six-coordinate site of α-AlF3(01-12), ligand transfer F* + CCl4 → Cl* + CFCl3, which hands Cl to a top Al atom (originally bonded to 6 F), 1.92 nm^2 surface supercell by r²SCAN+rVV10 (remark: the saddle may be that of another motion) -> zero-point correction to the activation barrier (from the adsorbed state) -0.02 eV, zero-point correction to the transition-state energy (relative to the separated reactants) 0.00 eV
Si–O bond cleavage in SiH2(OH)–OSiH3 (HSQ cluster model) by H2O in aqueous solution, +3 explicit H2O, pure H2O, associative by ωB97M-V/SMD//B3LYP-D4 (remark: this method missed its lab check) -> Gibbs energy of the reactant complex relative to the separated reactants (25 °C) 18.1 kJ/mol, Gibbs energy of the intermediate relative to the separated reactants (adduct, 25 °C) 86.4 kJ/mol, Gibbs energy of the product complex relative to the separated reactants (25 °C) 25.0 kJ/mol
amorphous InZnO_x (In/Zn = 1/1), O atom (bonded to 1 In and 3 Zn; 3.94 Å from the defect) at an O vacancy holding two H (charge 0; as two H on metals; the missing O was bonded to 4 In; nearest metals In at 2.1 Å, In at 2.2 Å, In at 2.2 Å, In at 2.3 Å and Zn at 3.5 Å) by r²SCAN (remark: not checked against measurements; a learned potential made the glass; with the core hole its sign may differ) -> initial-state O 1s binding-energy shift (relative to its element's mean in the defect-free film) 0.26 eV, initial-state O 1s binding-energy shift (relative to the same atom without the defect) 0.03 eV
aqueous conversion of [NbO(C2O4)(OH)2(H2O)]⁻ (distorted octahedral, singlet, ligand bound by 2 carboxyl O) to [NbO(C2O4)(OH)2]⁻ (square pyramidal, singlet, ligand bound by 2 carboxyl O), balanced by liquid water; ligand, in any protonation state: oxalate by LC-ωPBE-D3(BJ)/SMD//B3LYP-D4 with no outer waters (remark: not checked against measurements) -> standard Gibbs energy change at 25 °C 3.0 kJ/mol
gaseous InCl(NMe2)2, name: chlorobis(dimethylamido)indium by binary-encounter-Bethe (BEB) theory on Hartree-Fock orbitals with an ωB97M-V threshold (remark: not checked against measurements) -> electron-impact ionization rate coefficient (Maxwellian electrons, kT = 2 eV) 6.7e-16 m³/s, electron-impact ionization rate coefficient (Maxwellian electrons, kT = 3 eV) 4.7e-15 m³/s, electron-impact ionization rate coefficient (Maxwellian electrons, kT = 5 eV) 2.9e-14 m³/s, electron-impact ionization rate coefficient (Maxwellian electrons, kT = 10 eV) 1.5e-13 m³/s
H-terminated Ge(001)-(2×1) except at the reaction site, reaction GeCl2(g) → GeCl2* (addition to dangling bonds; the Ge atom bridges the two sites) at the two atoms of one dimer (bare Ge and bare Ge), periodic surface cell, 2.56 nm² by rev-vdW-DF2//r²SCAN+rVV10 (remark: not checked against measurements) -> reaction energy (from the separated reactants to the product) -1.03 eV
loss of the cyclic C(CHCH3)CHCHCHCH ligand from adsorbed Ir(cyclo-C(CHCH3)CHCHCHCH) to the Ir(111) surface, leaving Ir* by r²SCAN+rVV10//rev-vdW-DF2 (remark: the same calculation in rev-vdW-DF2 missed its lab check) -> activation barrier from the adsorbed reactant 1.29 eV
the reaction MoCp2Cl2* + AlH2* → MoCp2Cl* + AlH2Cl* on Mo(110) by r²SCAN+rVV10//rev-vdW-DF2 (remark: the same calculation in rev-vdW-DF2 missed its lab check; the path may rise further; the barrier may be far too high, as the path may not begin at the reactant's lowest pose; only an estimate, as no saddle converged) -> activation barrier from the separately adsorbed reactants 0.81 eV
adsorbate-free Ru(0001), band of the antisymmetric N-C stretch of CH3 bonded to N (mixed with the rock of CH3 bonded to N; skeletal bend at Ru bonded to N and 9 Ru; one mode per cell) at the reacting site before the step NMe2* + H* → HNMe2 (earlier: HNMe2 dissociates at a bond to H), supercell cross-section 1.0 nm² by rev-vdW-DF2 (remark: not checked against measurements) -> infrared intensity (per cell, field normal to the surface) 0.1 km/mol
RhGa3 (Cmcm, No. 63), after r2SCAN structural relaxation, unit cell with a < c < b by r²SCAN + SOC + Boltzmann transport with a constant mean free path (remark: not checked against measurements) -> transverse orbital magnetoresistance Δρ/ρ (averaged over three axes, with field times mean free path at 100 T nm) 1.7 %, transverse orbital magnetoresistance Δρ/ρ (averaged over three axes, with field times mean free path at 1000 T nm) 46 %, longitudinal orbital magnetoresistance Δρ/ρ (averaged over three axes, with field times mean free path at 100 T nm) 0.58 %, longitudinal orbital magnetoresistance Δρ/ρ (averaged over three axes, with field times mean free path at 1000 T nm) 15 %
substitutional hydrogen at the oxygen site in a monoclinic HfO2(010) capacitor with two Mo(110) electrodes and 5.6 extra oxygen atoms per nm², interface 1, m-HfO2 side, 9.8 Å from the electrode's surface plane, site bonded to 3 Hf, 9.4×10¹³ /cm² by HSE06 (remark: one site in one model; not checked against measurements) -> formation energy at the electrode's Fermi level (against H2 molecules and O2 molecules) 5.10 eV
amorphous In-Ga-Zn oxide (In:Ga:Zn = 3:1:1), O atom (bonded to 2 In and 2 Zn; 3.72 Å from the defect) at an O vacancy holding two H (charge +2; as one H on metal and a hydroxyl; the missing O was bonded to 2 In and 2 Zn; nearest metals In at 2.0 Å, Zn at 2.2 Å, In at 2.4 Å, Zn at 2.7 Å and Zn at 3.1 Å) by r²SCAN (remark: such values missed their lab check; a learned potential made the glass; the sign means little, as η is near 1) -> quadrupole coupling C_Q of ¹⁷O 2.62 MHz, field-gradient asymmetry η 0.99
layered hexagonal (held flat) GaN with Mg on 16.7% of the cation sites and Ti on 16.7% of the cation sites, stress-free, one quasi-random Ga32Mg8Ti8N48 cell by HSE06 on r²SCAN+rVV10 geometries (remark: not checked against measurements) -> energy relative to the wurtzite phase 259.4 meV per formula unit
Si3Ge (P-4m2) with a substitutional C concentration of 3.8×10²⁰/cm³ (3.12% of Ge lattice sites), non-SOC calculation, ordered alloy host at its undoped r2SCAN lattice constants, periodic neutral impurity array by LAK on r²SCAN geometries (remark: the same calculation in HSE06 missed its lab check) -> calculated change in the band gap on doping (between the host-like band edges) -0.021 eV
GeH4 adsorbed on bare CoSi2(111), ending in a Si-Co-Si trilayer, coverage 0.91 per nm², intact by r²SCAN+rVV10 (remark: at best metastable, as a reacted form is lower in r2SCAN+rVV10) -> shortest nonbonded distance from adsorbate Ge to surface Co 4.18 Å, largest change in Ge-H bond length on adsorption 0.004 Å
hydrogen interstitial defect in a-In-Ga-O, In/Ga = 1/1, averaged across samples, EF at the CBM, relative to half the H2 energy by HISS (remark: a learned potential made the glass; the activation energy is too high, to judge by measurements) -> lowest formation energy plus long-range migration barrier (charge +1) 0.74 eV
the aqueous conversion of [Ta(H3SiO4)2(OH)3(H2O)] (distorted octahedral, singlet, ligand bound by 2 O, protonated at O ×6) to [TaO(H3SiO4)2(OH)(H2O)2] (octahedral, singlet, ligand bound by 2 O, protonated at O ×6), balanced by liquid water; ligand, in any protonation state: silicate by ωB97M-V/SMD//B3LYP-D4 with no outer waters (remark: not checked against measurements) -> standard Gibbs energy change at 25 °C 13.1 kJ/mol
the aqueous cleavage of the Si-Si bond of SiF-Si under the dimer of a nine-atom cage cut from Si(100) and capped with H (a cluster model of silicon) by OH⁻, 3 further explicit waters, etchant at 1 mol/L, associative path by PBE0-D3(BJ)/SMD//B3LYP-D4 (remark: this method missed its lab check) -> Gibbs energy of the product complex relative to the separated reactants (25 °C) -92.0 kJ/mol
tetragonal (P42/nmc) Hf0.5Zr0.5O2 doped with 12.5 at.% Ce (cation basis), unstressed, disorder represented by a single Hf14Zr14Ce4O64 quasirandom cell by HSE06 on r²SCAN+rVV10 geometries (remark: not checked against measurements) -> calculated band gap (counting any defect levels) 4.11 eV
aqueous reaction SiF2(NH2)(N(SiH3)2) + H3PO4 → SiF2(NH2)(OP(O)(OH)2) + SiH3(NHSiH3), in pure water, 1 M undissociated molecules, continuum solvation only by r²SCAN-D4/SMD//B3LYP-D4 (remark: checked against only a few measurements) -> Gibbs energy of reaction at 25 °C -30.2 kJ/mol
(11-24) TB in WC-type TaN by RPBE (remark: not checked against measurements) -> work of separation 3.03 J/m²
gaseous BeCl, name: beryllium monochloride by r²SCAN-D4//ωB97X-D3(BJ) (remark: not checked against measurements) -> vertical ionization energy 8.85 eV, adiabatic ionization energy 8.77 eV, vertical electron affinity 0.85 eV, adiabatic electron affinity 0.95 eV, anion vertical detachment energy 1.07 eV
the aqueous cleavage of the Si-O bond of Si(CH3)3-OSi(OH)3 (a cluster model of a silylated oxide or low-k film) by HF, 3 further explicit waters, etchant at 1 mol/L, associative path by r²SCAN-D4/SMD//B3LYP-D4 (remark: this method missed its lab check) -> Gibbs energy barrier at 25 °C (largest rise from the reactants or any minimum reached first) 110.3 kJ/mol, log10 of the Eyring rate per bond in s⁻¹ (25 °C, 1 mol/L of etchant) -6.5
thermal ALD of NiAl on Al/Ni-terminated NiAl(110) from Ni(CH2CHCH2)2, then AlI3, then H2, doses: 10 Pa for 2 s then 100 Pa for 10 s then 100 Pa for 10 s, with 5 s purges by a mean-field microkinetic model on rev-vdW-DF2 (worse than guessing on published processes) (remark: this model missed its lab check; growth from the precursor alone may be false; the model has no sink for the precursor's carbon, so any that stays limits growth; self-limited growth) -> net Al growth per cycle (400 °C) 1.5 atoms/nm², net Ni growth per cycle (400 °C) 1.6 atoms/nm²
(110)-oriented SrTiO3/LaScO3 perovskite superlattice, cation planes per layer: 1 and 1, stress: zero, space group: P21, axes: pseudocubic with a ≤ b by LDA (remark: not checked against measurements; the cell is polar, so this may be a frozen ferroelectric's response; omits the quantum motion that keeps real SrTiO3 non-polar) -> ionic polarization from formal charges 8.0 μC/cm²
amorphous GaZnO_x (Ga/Zn = 2/1), O atom (neighbours Ga at 1.90 Å (which has 4 O), Ga at 1.90 Å (4 O), Ga at 1.95 Å (3 O); 2.99 Å from the defect) at an O vacancy (charge +1; the missing O was bonded to 2 Ga and 1 Zn; nearest metals Ga at 1.5 Å, Zn at 2.3 Å, Ga at 2.4 Å, Ga at 3.0 Å and Ga at 3.1 Å) by r²SCAN (remark: a learned potential made the glass; this form is never the stable one in HSE06) -> net s spin on the atom (in its PAW sphere) 0.008 electrons, net p spin on the atom (in its PAW sphere) 0.050 electrons
Cu_2 cluster on 1L-WS2, no chemical reaction with the support by HSE06+D3(BJ)//r²SCAN+rVV10 (remark: the same calculation in r2SCAN+rVV10 missed its lab check) -> energy of the heaped or upright form less the flat-lying form -0.10 eV
the transition state of the gas-phase ligand exchange SiH2Cl2 + SiH2I2 → SiHCl2I + SiH3I, singlet path by ωB97X-D3(BJ) -> magnitude of the imaginary frequency 143 cm-1, Si-Si distance (additional bond between the two reactants) 2.91 Å, Si-Si Mayer bond order (additional bond between the two reactants) 0.20, total Hirshfeld charge on the first reactant's atoms 0.07 e
the aqueous cleavage of the Si-O bond of Si(C(CH3)3)(OH)2-OSiH3 (a cluster model of a low-k film or a silane's monolayer) by OH⁻, 3 further explicit waters, etchant at 1 mol/L, associative path by ωB97M-V/SMD//B3LYP-D4 (remark: this method missed its lab check) -> Gibbs energy of the reactant complex relative to the separated reactants (25 °C) -13.3 kJ/mol, Gibbs energy of the first transition state relative to the separated reactants (Si-O forms, 25 °C) 60.9 kJ/mol, Gibbs energy of the intermediate relative to the separated reactants (adduct, 25 °C) 38.1 kJ/mol, Gibbs energy of the second transition state relative to the separated reactants (Si-O breaks, 25 °C) 50.2 kJ/mol, Gibbs energy of the product complex relative to the separated reactants (25 °C) -7.7 kJ/mol
Cl-terminated Si(100)-(2×1), one Cl per dimer atom, etch step H(g) → H (on its neighbour Si), with the surface's Si-Si parted (the first reaction of H• near the Si-Si back bond of (*Si)2(*SiCl)SiCl), 1.18 nm^2 surface supercell by r²SCAN+rVV10 (remark: the saddle may be that of another motion) -> zero-point correction to the activation barrier (from the adsorbed state) 0.01 eV, zero-point correction to the transition-state energy (relative to the separated reactants) 0.04 eV
gaseous Mn(CO)2⁻, triplet, anion of: dicarbonylmanganese by ωB97X-D3(BJ) (remark: a ground state's spin is unsure) -> Hirshfeld charge on the Mn atom -0.05 e, Hirshfeld charge on each carbonyl ligand -0.47 e, Hirshfeld spin population on the Mn atom 3.19, Hirshfeld spin population on each carbonyl ligand -0.60
one arsenic atom replacing a host atom 4.0 Å beneath the (0001) face of ferromagnetic cobalt by rev-vdW-DF2 -> height of As above the clean surface's top atoms -3.96 Å, displacement of As from the lattice site 0.01 Å, distance from As to the nearest Co 2.49 Å, Bader charge of As -0.24 e, change in the slab's magnetic moment -2.7 μB, largest displacement of a host atom 0.07 Å